Simulation summary

The reaction 1/2 I2(g) → I(surface) on initially bare NiSi(010), in the setting Pnma, whose b is the shortest axis, after adsorbing 10.6 I per nm² (1.13 nm² cell) was studied in rev-vdW-DF2//r²SCAN+rVV10 (remark: not checked against measurements; a rebuilt layer, which a real surface needn't reach; the starting surface has a lower form), where its mean ΔE_rxn from zero up to this coverage equals -1.01 eV and its mean energy of reaction for raising the coverage from 7.1 per nm² to this value equals -0.16 eV.